Crystal  System  Theory  Remark  Result
a-InGaZnO (In:Ga:Zn = 3:2:1)  O atom (bonded to 2 In and 1 Ga; 3.84 Å from the defect) at interstitial H (charge -1; as H on metal; nearest metals In at 1.8 Å, In at 1.9 Å, Zn at 3.0 Å, In at 3.2 Å and Ga at 3.2 Å)  HSE06 on r²SCAN geometries  such values missed their lab check; a learned potential made the glass; usually not the lowest form at this charge; includes a lasting rearrangement of the glass  quadrupole coupling C_Q of ¹⁷O 2.85 MHz
a-InZnO (In:Zn = 1:3)  O atom (bonded to 1 In and 3 Zn; to 1 In and 4 Zn without the defect; 3.05 Å from the defect) at an O vacancy holding one H (charge +1; as H on metal; the missing O was bonded to 1 In and 3 Zn; nearest metals In at 1.8 Å, Zn at 2.1 Å, Zn at 2.2 Å, Zn at 2.2 Å and In at 3.3 Å)  HSE06 on r²SCAN geometries  such values missed their lab check; a learned potential made the glass  quadrupole coupling C_Q of ¹⁷O 3.08 MHz
amorphous In-Ga-Zn oxide (In:Ga:Zn = 10:1:1)  O atom (bonded to 2 In and 1 Zn; 2.82 Å from the defect) at an O vacancy with one H 3.3 Å away (charge -1; as H on metal; the missing O was bonded to 2 Ga and 1 Zn; the metals nearest to the vacant site are Ga at 1.6 Å, In at 2.0 Å, Ga at 2.2 Å, Zn at 3.3 Å and In at 3.7 Å)  HSE06 on r²SCAN geometries  such values missed their lab check; a learned potential made the glass; it may ionize in a larger cell; metals trap two of the electrons, and in HSE06 such forms are almost never as stable as charge +1; includes a lasting rearrangement of the glass  quadrupole coupling C_Q of ¹⁷O -3.60 MHz
amorphous In-Ga-Zn oxide (In:Ga:Zn = 1:2:1)  O atom (bonded to 1 In, 2 Ga and 1 Zn; 3.78 Å from the defect) at an O vacancy (charge 0; the missing O was bonded to 1 In, 1 Ga and 1 Zn; nearest metals Ga at 1.7 Å, In at 1.8 Å, Zn at 1.9 Å, Ga at 3.7 Å and In at 4.0 Å)  r2SCAN  such values missed their lab check; a learned potential made the glass  quadrupole coupling C_Q of ¹⁷O 3.96 MHz; field-gradient asymmetry η 0.09
a-GaZnO (Ga:Zn = 5:1)  O atom (bonded to 2 Ga and 1 Zn; 3.83 Å from the defect) at interstitial H (charge -1; as a hydroxyl; nearest metals Ga at 2.4 Å, Ga at 2.5 Å, Ga at 2.6 Å, Ga at 3.1 Å and Ga at 3.2 Å)  LAK on r²SCAN geometries  such values missed their lab check; a learned potential made the glass; metals trap two of the electrons; includes a lasting rearrangement of the glass  quadrupole coupling C_Q of ¹⁷O 5.43 MHz
a-InGaO (In:Ga = 1:1)  O atom (bonded to 1 In and 2 Ga; 3.15 Å from the defect) at an O vacancy holding one H (charge -1; as H on metal; the missing O was bonded to 1 In and 2 Ga; nearest metals Ga at 1.6 Å, Ga at 1.6 Å, In at 2.3 Å, In at 3.4 Å and Ga at 3.6 Å)  HSE06 on r²SCAN geometries  such values missed their lab check; a learned potential made the glass; metals trap two of the electrons, and in HSE06 such forms are almost never as stable as charge +1  quadrupole coupling C_Q of ¹⁷O 5.21 MHz
a-InGaZnO (In:Ga:Zn = 5:1:6)  O atom (bonded to 3 In and 1 Zn; 3.80 Å from the defect) at interstitial H (charge +1; as a hydroxyl; nearest metals In at 2.4 Å, Zn at 2.5 Å, In at 2.6 Å, In at 2.7 Å and In at 3.0 Å)  HSE06 on r²SCAN geometries  such values missed their lab check; a learned potential made the glass  quadrupole coupling C_Q of ¹⁷O 3.43 MHz
a-InGaZnO (In:Ga:Zn = 1:3:6)  O atom (bonded to 3 Zn at 1.86 to 1.89 Å), quenched, defect-free, sample ID 7  HSE06 on r²SCAN geometries  such values missed their lab check; a learned potential made the glass  quadrupole coupling C_Q of ¹⁷O 4.54 MHz
a-GaZnO (Ga:Zn = 1:1)  O atom (bonded to 2 Ga and 1 Zn; 2.72 Å from the defect) at an O vacancy holding two H (charge 0; as two H on metals; the missing O was bonded to 2 Ga and 1 Zn; nearest metals Ga at 1.7 Å, Ga at 2.0 Å, Zn at 2.4 Å, Zn at 3.0 Å and Zn at 3.3 Å)  LAK on r²SCAN geometries  such values missed their lab check; a learned potential made the glass  quadrupole coupling C_Q of ¹⁷O 4.12 MHz
a-InZnO (In:Zn = 2:1)  O atom (bonded to 3 In and 1 Zn at 1.94 to 2.23 Å), quenched, defect-free, sample ID 5  HSE06 on r²SCAN geometries  such values missed their lab check; a learned potential made the glass  quadrupole coupling C_Q of ¹⁷O -1.54 MHz
low-density a-InGaZnO4 (ρ = 5.53 g/cm³)  O atom (bonded to 1 In, 1 Ga and 1 Zn; 3.32 Å from the defect) at an O vacancy (charge 0; the missing O was bonded to 2 In and 2 Ga; nearest metals Ga at 1.8 Å, In at 1.9 Å, Ga at 2.4 Å, In at 2.6 Å and Ga at 3.4 Å)  r2SCAN  such values missed their lab check; a learned potential made the glass  quadrupole coupling C_Q of ¹⁷O 5.33 MHz; field-gradient asymmetry η 0.43
a-InGaZnO (In:Ga:Zn = 2:1:2)  O atom (bonded to 3 In and 1 Ga; 2.68 Å from the defect) at an O vacancy holding one H (charge +1; as H on metal; the missing O was bonded to 2 In and 1 Ga; nearest metals In at 2.0 Å, Ga at 2.0 Å, In at 2.1 Å, Ga at 3.2 Å and Zn at 3.6 Å)  LAK on r²SCAN geometries  such values missed their lab check; a learned potential made the glass; includes a lasting rearrangement of the glass  quadrupole coupling C_Q of ¹⁷O 2.29 MHz